{"compound": "orthorhombic Al2Ag3Au8", "space_group": "Cmmm, No. 65", "method": "MACE-MPA-0 (machine-learned potential)", "E_f [eV/atom]": -0.14}
{"compound": "monoclinic MoTiHfSi6", "space_group": "P2, No. 3", "system": "Ag substitutional on Ti, 1 of 4 replaced", "method": "PBEsol", "DOS within ~0.4 eV of EF [states/eV per atom]": 0.323}
{"compound": "orthorhombic Pb3S2Se", "space_group": "Immm, No. 71", "method": "r2SCAN", "cell volume per atom [Å^3/atom]": 27.6}
{"compound": "monoclinic Pt3CoTi4Si4", "space_group": "Pm, No. 6", "system": "neutral Ti-on-Pt antisite defect (site 3 of 3), supercell size: 24 atoms, reference: pure elements", "method": "AM05", "remark": "doubtful: it includes the strain energy of another functional's geometry", "defect formation enthalpy ΔHf [eV]": 1.41}